First-principles data

Task: estimate the r2SCAN+rVV10 result for AgGaSe2 (Pmn21).
Answer: imaginary part of the interband dielectric function at 3 eV 4.4 and imaginary part of the interband dielectric function at 5 eV 7.5